crystal, system, functional, remark, result
"W(110), with half a layer of O in threefold hollows (2×1)", "O atom (in CO; bonded to C) of reacted Mo(CO)6 (split into C5MoO5 (on O) and CO (on W)), coverage 0.88 per nm²", r²SCAN on r²SCAN+rVV10 geometries, other products may be lower, "ground-state partial charge on O from Bader analysis -1.13 e; final-state partial charge on O from Bader analysis, including the charge of the core hole -0.74 e; adsorbate Bader electron gain in the core-hole state (overstates charge transfer) 1.00"
unfunctionalized (0001) face of hexagonal La2O3, "C atom (bonded to O and 2 C) of intact adsorbed acetylacetone (enol), at a coverage of 0.83/nm²", r²SCAN ΔSCF on r²SCAN+rVV10 geometries, "not checked against measurements; at best metastable, as a reacted form is lower", "initial-state part of the C 1s shift (relative to C bonded to O and 2 C in gaseous Hacac, 1.25, 1.43 and 1.50 Å from its heavy neighbours) -0.60 eV"
a Ge dangling bond (backed by two Ge and one Si) near the interface of SiO2 on relaxed Si0.25Ge0.75(001), "0.5 Å into the Si0.25Ge0.75 from interface 2, total charge 0, reaction: Ge• + H2O → Ge-OH + H", LC-ωPBE, "one path at one site in one model; the released atom ends up bonded, not free; an end point may not be fully relaxed; more than one step, with one saddle converged; the path dips below its end; not checked against measurements", barrier height for the reverse reaction 0.29 eV
gas-phase abstraction Nb((CH3)3CN)(N(CH3)2)3 + OH → Nb(CH3C(CH2)(CH3)N)(N(CH3)2)3 + H2O, -, ωB97X-D3(BJ), -, entropy of reaction at 298 K and 1 bar 32.2 J/(mol K); ZPE contribution to the enthalpy of reaction -5.9 kJ/mol